Simulation summary

Al<sub>2</sub>Ga<sub>3</sub>N<sub>3</sub>As<sub>2</sub> (No. 5) was studied in DFT-HSE06, where its ΔE<sub>mix</sub> vs. C2 Ga<sub>5</sub>N<sub>3</sub>As<sub>2</sub> and C2 Al<sub>5</sub>N<sub>3</sub>As<sub>2</sub> equals 19.58 meV atom⁻¹.
Al4GaN3As2 (P1) was studied in r2SCAN+D3(BJ) (remark: doubtful: it includes the strain energy of another functional's geometry), where its ΔE<sub>mix</sub> vs. C2 Ga<sub>5</sub>N<sub>3</sub>As<sub>2</sub> and C2 Al<sub>5</sub>N<sub>3</sub>As<sub>2</sub> equals 15.72 meV atom⁻¹.